Computed values

Formula & Space group & Case & Theory & Remark & Theoretical shear strength at the first true-stress peak [GPa] & Engineering shear strain at peak shear stress [%] & Δτ$_{ideal}$/τ$_{ideal}$(pure host) [%] \\
\hline
Si (elemental silicon) & #227 & ordered substitutional alloy with Be occupying 1/16 of the Si sites, charge-neutral Si$_{15}$Be cell with F$\bar{4}$3m symmetry, sheared on the (111) plane in the [11$\bar{2}$] direction, remaining stresses relaxed to zero & DFT-r2SCAN & not checked against measurements; earlier instabilities weren't tested & 8.65 & 35 & -8.6 \\